DFT results

* the reaction MoCp2Cl2* → Mo(cyclo[CCHCHCHCH])CpCl2* + H* on Mo(110) precovered with 9.1 CO per nm², 1.75 nm² cell: r2SCAN+rVV10//rev-vdW-DF2 (remark: the same calculation in rev-vdW-DF2 missed its lab check on clean surfaces' barriers; it binds differently on the clean surface) ΔΔE_TS (covered − clean, each vs. gas phase) 1.79 eV
* reaction Ru(C2H5)Cp(CO)2* → Ru(C2H5)(CO)2* + (Cp)* on Ru(10-15) precovered with 8.9 CO per nm², lateral cell area: 1.69 nm²: r2SCAN+rVV10//rev-vdW-DF2 (remark: the same calculation in rev-vdW-DF2 missed its lab check on clean surfaces' barriers; the barrier may be far too high, as the path may not begin at the reactant's lowest pose; DFT didn't follow the whole path; it binds differently on the clean surface; the clean surface's value is doubtful) ΔΔE_TS (covered − clean, each vs. gas phase) 1.29 eV
* decomposition of *Rh(CH2CHCH2)(CO)2 to *Rh(CO)2 and *CH2CHCH2 on CO-modified Rh(211) (CO coverage 7.5 nm⁻²), lateral cell area: 1.07 nm²: optB88-vdW//rev-vdW-DF2 (remark: the same calculation in rev-vdW-DF2 missed its lab check on clean surfaces' barriers; the layer rearranges into a higher form than its reference, and a lower one may exist; it binds differently on the clean surface; the clean surface's value is doubtful) ΔΔE_TS (covered − clean, each vs. gas phase) 2.55 eV
* Langmuir–Hinshelwood step HCOOH* + Cl* → HCOO* + HCl* on the (111) surface of Ir precovered with 7.8 Cl per nm², lateral cell area: 1.03 nm²: optB88-vdW//rev-vdW-DF2 (remark: the same calculation in rev-vdW-DF2 missed its lab check on clean surfaces' barriers; the search may have missed a lower arrangement of the layer; it binds differently on the clean surface) ΔΔE_TS (covered − clean, each vs. gas phase) 1.65 eV
* the reaction Al(CH3)3* → Al(CH3)2* + CH3* on Al/Sc-terminated Al3Sc(111) precovered with 4.3 N(CH3)2 per nm², 1.16 nm² cell: r2SCAN+rVV10//rev-vdW-DF2 (remark: the same calculation in rev-vdW-DF2 missed its lab check on clean surfaces' barriers; the saddle has no imaginary mode on a rigid slab; the layer rearranges into a higher form than its reference, and a lower one may exist; the barrier may be too low, as DFT didn't follow the whole path; it binds differently on the clean surface) ΔΔE_TS (covered − clean, each vs. gas phase) 1.27 eV
* the reaction SiHCl3* → SiHCl2* + Cl* on Si-terminated IrSi(011) (axes b < a < c) precovered with 7.6 Si per nm², 1.57 nm² cell: r2SCAN+rVV10//rev-vdW-DF2 (remark: the same calculation in rev-vdW-DF2 missed its lab check on clean surfaces' barriers; the clean surface's value is doubtful; the saddle is mainly another motion than the bond's breaking) ΔΔE_TS (covered − clean, each vs. gas phase) 0.37 eV
* H2* → 2 H* on Si-terminated Mo3Si(110) with 8.9 Cl atoms per nm² preadsorbed, lateral cell area: 1.35 nm²: rev-vdW-DF2 (remark: this method missed its lab check on clean surfaces' barriers; the saddle has no imaginary mode on a rigid slab; the saddle is mainly another motion than the bond's breaking; it binds differently on the clean surface) ΔΔE_TS (covered − clean, each vs. gas phase) 0.60 eV
* the reaction Ni(CH2CHCH2)(Cp)* → Ni(CH2CHCH2)* + (Cp)* on Ni-terminated δ-Ni2Si(100) (axes b < a < c) precovered with 2.9 N(CH3)2 per nm², 1.05 nm² cell: RPBE//rev-vdW-DF2 (remark: the barrier may be too high, as the path starts above the reactants' lowest state; the layer rearranges into a higher form than its reference, and a lower one may exist; it binds differently on the clean surface) ΔΔE_TS (covered − clean, each vs. gas phase) 3.47 eV